{"formula": "reaction of SiH(CH3)3 with CH3CH2OH to form SiH(CH3)2(OCH2CH3) and CH4 in the gas phase", "xc": "PBE0-D3(BJ)//ωB97X-D3(BJ)", "remark": "the same calculation in ωB97M-V missed its lab check on activation energies", "activation enthalpy at 298 K (from separated reactants, singlet path) [kJ/mol]": 165.0}
{"formula": "SiH3Cl* ⟶ SiH2Cl* + H* on a 8.8 nm⁻² Cl-precovered, Si-terminated RhSi(011) surface (MnP type, b < a < c)", "case": "1.58 nm² cell", "xc": "r2SCAN+rVV10//rev-vdW-DF2", "remark": "the same calculation in rev-vdW-DF2 missed its lab check on clean surfaces' barriers", "activation barrier from the adsorbed reactant [eV]": 0.58, "energy of the transition state relative to the gas-phase reactant [eV]": 0.28}
{"formula": "amorphous Ga-Zn mixed oxide with a molar Ga-to-Zn ratio of 2:1", "case": "O atom (bonded to 2 Ga and 1 Zn at 1.84 to 1.96 Å) (the higher in coupling of 2 such), defect-free, quenched sample 8", "xc": "LAK on r2SCAN geometries", "remark": "such values missed their lab check; a learned potential made the glass", "quadrupole coupling C_Q of ¹⁷O [MHz]": 5.18}
{"formula": "Ge(001)-(2×1), bare except at the reaction site", "case": "reaction SnH2* → SnH* + H* (decomposition of an adsorbed fragment; the group's H moves to a surface Ge atom that is bonded to its site) bridging neighbouring atoms of two dimers in one row (Ge and Ge), 2.56 nm² cell", "xc": "transition-state theory on rev-vdW-DF2//r2SCAN+rVV10", "remark": "r2SCAN+rVV10 missed its lab check on barriers; a state with two lone dangling bonds may have a lower, spin-polarized form; the surface rearranged as it relaxed", "log10 of the rate constant of crossing the barrier in s⁻¹ (300 °C)": 8.0, "log10 of the rate constant of crossing the barrier in s⁻¹ (400 °C)": 8.7, "log10 of the rate constant of crossing the barrier in s⁻¹ (500 °C)": 9.2}